amorphous InGaZnO4, Zn atom (bonded to 4 O; 3.31 Å from the defect) at an O vacancy holding one H (charge -1; as H on metal; the missing O was bonded to 2 In, 1 Ga and 1 Zn; nearest metals In at 2.1 Å, Ga at 2.1 Å, Zn at 2.2 Å, In at 2.3 Å and Zn at 3.3 Å) by r²SCAN (remark: such values missed their lab check; a learned potential made the glass; it may ionize in a larger cell; metals trap two of the electrons, and in HSE06 such forms are almost never as stable as charge +1; the sign means little, as η is near 1) -> ⁶⁷Zn C_Q 17.5 MHz, asymmetry ηQ of the quadrupole coupling tensor 0.99